[r²SCAN] FO4Rb3S (I4/mcm, #140): splitting of the top two valence bands = 0.00 eV
[r²SCAN] H2Na2O7P2 (Fddd, #70): splitting of the top two valence bands = 0.00 eV
[r²SCAN+rVV10] Ba2K4P4Sn (Cc, #9): splitting of the top two valence bands = 0.00 eV
[r²SCAN] AtHLi2O (Pnma, #62): splitting of the top two valence bands = 0.00 eV
[r²SCAN+rVV10] AgBrOPb (P4/nmm, #129): splitting of the top two valence bands = 0.74 eV
[r²SCAN] O4PbRa2 (I4/mmm, #139): splitting of the top two valence bands = 0.05 eV
[r²SCAN] Ca3INa3O8 (R-3m, #166): splitting of the top two valence bands = 0.00 eV
[r²SCAN] CuAuSeS3 (P21/m): splitting of the top two valence bands = 0.23 eV
[r²SCAN+rVV10] K3CeSm3S8 (R-3m): splitting of the top two valence bands = 0.00 eV
[r²SCAN+rVV10] Br6PbPmTl (P-31c, #163): splitting of the top two valence bands = 0.15 eV
[r²SCAN+rVV10] defect chalcopyrite CdIn2Te4: splitting of the top two valence bands = 0.00 eV
[r²SCAN] AcClO (P4/nmm, #129): splitting of the top two valence bands = 0.00 eV